DFT results

According to r2SCAN, TcCoO3 in No. 15 has a formation energy of -1.4 eV/atom. According to r2SCAN+D4, NbTeSe in No. 156 has a formation energy of -0.7 eV/atom. When NaBF4 (Cmcm) is measured, the formation enthalpy is -1843.5 kJ/mol (298 K). At the PBE level, NaBF4 in No. 82 shows a formation energy of -2.9 eV/atom. At the r2SCAN+rVV10 level, ThGdO2N in No. 156 shows a formation energy of -3.2 eV/atom.